{"compound": "hydroxylated α-cristobalite SiO2(101) (single silanols, 4.9 OH/nm²)", "system": "band of the Hf-O stretch of O bonded to Hf and Sn (one mode per cell) at the reacting site after the step Sn-O-H* + HfCl4 → Sn-O-HfCl3* + HCl (earlier: SnCl4 binds at O-H and loses Cl as HCl, then H2O replaces the grafted group's Cl with OH, releasing HCl (three times)), 1.6 nm² supercell", "method": "r²SCAN+rVV10", "remark": "not checked against measurements; the product may have lower forms; less sure, as it couples to atoms that were held", "infrared intensity I⊥ (per cell, field perpendicular to the surface plane) [km/mol]": 24}
{"compound": "2×1-reconstructed (100) face of silicon with one hydrogen atom chemisorbed on every dimer atom", "system": "band of the skeletal bend at CH bonded to two C (mixed with the C-C stretch of CH bonded to two C; 2 modes per cell) at the reacting site after the step Si-H* + SiPh(OMe)3 → Si-SiPh(OMe)2* + MeOH, 1.2 nm² supercell", "method": "PBEsol", "remark": "not checked against measurements; the product may have lower forms", "infrared intensity I⊥ (per cell, field perpendicular to the surface plane) [km/mol]": 0.2}